Computed values

Task: estimate the optB86b-vdW result for the (110) facet of YRhPdZn in F-43m, No. 216 (d_slab = 4.5 Å) (remark: doubtful: it includes the strain energy of another functional's geometry).
Answer: surface energy 1.23 J/m²